unsupported 8-cation-layer ZrO2 (110) slab cleaved from the monoclinic P21/c phase, 3 HCl adsorbed on each surface per 39 Å² cell by one-shot HSE06 on r²SCAN+rVV10 orbitals and geometries (remark: not checked against measurements) -> specific surface energy (mean of both faces, relative to the crystal and free HCl at 0 K) -0.18 J m-2, E_rel w.r.t. monoclinic P21/c bulk and HCl(g) at 0 K -55.8 meV per cation, [E(slab + n HCl) − E(bare slab) − n E(HCl)]/n -1.249 eV
unsupported 3-cation-layer Hf0.5Zr0.5O2 (110) slab cleaved from the centrosymmetric orthorhombic Pbcn phase, hkl relative to a 5.0 Å × 5.7 Å × 5.2 Å cell, alternating Hf and Zr cation planes, unpassivated by one-shot HSE06 on r²SCAN+rVV10 orbitals and geometries (remark: not checked against measurements) -> specific surface energy (mean of both faces) 1.40 J m-2, ΔE vs. bulk monoclinic (P21/c) 656.3 meV per cation, total energy of the corresponding bulk phase relative to the bulk m-phase (P21/c) 82.6 meV per cation
unsupported (100) nanosheet comprising 8 cationic layers of t-HfO2 (P42/nmc), Miller indices refer to a 3.6 × 3.6 × 5.2 Å cell, 2 O per 37 Å² cell on each surface replaced by 2 F each by LDA on r²SCAN+rVV10 geometries (remark: not checked against measurements; it may have no barrier to the lower form; only metastable) -> specific surface energy (mean of both faces, relative to the crystal and free HF and H2O at 0 K) -0.34 J m-2, E_form referenced to monoclinic P21/c bulk and free molecular HF and H2O at 0 K 15.5 meV per cation, size of the vacuum-level shift from one face to the other 0.00 eV